{"compound": "Au", "space_group": "Fm-3m", "system": "Se on Au's site at the top of the slip by 1/6[11-2] on (111)", "method": "RPBE on r²SCAN geometries", "remark": "not checked against measurements", "segregation energy at the site closest to the fault plane (negative = bound) [eV]": -0.094}
{"compound": "InGaZnO4 (amorphous, quench rate = 270 K/ps)", "system": "O atom (bonded to 1 Ga and 2 Zn; 3.66 Å from the defect) at interstitial H (charge +1; as a hydroxyl; nearest metals Zn at 2.6 Å, In at 2.6 Å, In at 2.7 Å, Ga at 3.4 Å and Ga at 3.4 Å)", "method": "HSE06 on r²SCAN geometries", "remark": "such values missed their lab check; a learned potential made the glass", "C_Q(¹⁷O) [MHz]": 5.64}
{"compound": "surface reaction RuO(OH)_ads → RuO_ads + OH_ads over Ru(10-15)", "method": "r²SCAN+rVV10//rev-vdW-DF2", "remark": "the same calculation in rev-vdW-DF2 missed its lab check; the barrier may be too low, as DFT didn't follow the whole path", "activation energy from the adsorbed reactant [eV]": 0.30}
{"compound": "Ir(111) with 5.9 Cl per nm² on its terrace", "system": "etch step *IrCl2 + *Cl → IrCl3(g) (the Ir is an adatom, and takes Cl from the terrace), 1.02 nm² cell", "method": "r²SCAN+rVV10", "remark": "not checked against measurements", "forward activation energy [eV]": 0.31, "reverse activation barrier relative to the adsorbed products [eV]": 0.53}
{"compound": "wurtzite ZnO", "space_group": "P63mc", "system": "Rh on Zn's site, net spin 1 μB at charge +2 and 2 μB at charge +1", "method": "HISS", "remark": "this method missed its lab check", "(+/2+) double donor level above the valence band [eV]": 0.93, "(+/2+) double donor level below the conduction band [eV]": 2.53}
{"compound": "amorphous Al2O3 with 7.2 OH per nm²", "system": "C atom (in C2H5Zn; bonded to 2 H, C and Zn) of reacted ZnEt2 (split into C2H5Zn (on O) and C2H5 (on Al)), coverage 0.45 per nm²", "method": "r²SCAN ΔSCF on r²SCAN+rVV10 geometries", "remark": "not checked against measurements; one small patch, and a learned potential made the glass; the surface is metastable, as it has a lower form; other products may be lower", "core-level C 1s binding-energy shift (relative to C bonded to 2 H, C and Zn in gaseous ZnEt2) [eV]": -0.96, "initial-state part of the C 1s shift (relative to C bonded to 2 H, C and Zn in gaseous ZnEt2) [eV]": -0.08, "final-state (screening) part of the C 1s shift (relative to C bonded to 2 H, C and Zn in gaseous ZnEt2) [eV]": -0.88}
{"compound": "amorphous SiO2 surface bearing 4.1 OH groups per nm²", "system": "reaction O-H* + HfCl4 → O-HfCl3* + HCl at a full inhibitor layer of (dimethylamino)trimethylsilane (bound by SiMe3(NMe2) + H* → SiC3H9* + C2H7N; 2.8 per nm²), less one molecule per cell,, 1.45 nm² surface unit cell, gas-phase pressure of 10 Pa", "method": "transition-state theory on rev-vdW-DF2//r²SCAN+rVV10", "remark": "not checked against measurements; one patch of a glass that a learned potential made; the slab has a lower form; with estimated vibrations", "Arrhenius activation energy of the surface reaction starting from the adsorbed state at 250 °C [eV]": 0.59, "log10 of the surface reaction rate constant relative to the adsorbed state, k in s⁻¹, T = 250 °C": 7.5, "decadic logarithm of the reverse reaction rate constant, k in s⁻¹, at 250 °C": 10.9, "activation energy from the local Arrhenius slope for gaseous product desorption at 250 °C [eV]": 0.31, "log10 of the desorption rate constant of the gaseous product in s⁻¹ at 250 °C": 12.6, "log10 of the reactive sticking probability at 250 °C": -3.4}
{"compound": "β-Si3N4(0001) with 6.0 NH2/nm² and 6.0 NH/nm²", "system": "band of the rock of NH2 bonded to Si (2 modes per cell) at the reacting site before the step N-H* + SiMe3Cl → N-SiMe2Cl* + CH4, A_cell = 1.5 nm²", "method": "HSE06-D3(BJ)", "remark": "such values missed their lab check in r2SCAN+rVV10; less sure, as it couples to atoms that were held", "intensity-weighted average harmonic wavenumber [cm⁻¹]": 884}